Calculated properties

| Crystal | System | Theory | Ground-state QTAIM charge of Cu [e] | Bader charge of Cu with the core hole (hole charge included) [e] |
|---|---|---|---|---|
| adsorbate-free Cu (111) facet | surface Cu atom (bonded to 9 Cu, and to Al of the adsorbate; 0.1 Å above the adsorbate-free surface's top heavy atom; one of 2 alike) beside intact adsorbed AlBr3, coverage = 1.14/nm2 | r2SCAN on r2SCAN+rVV10 geometries | -0.12 | 0.40 |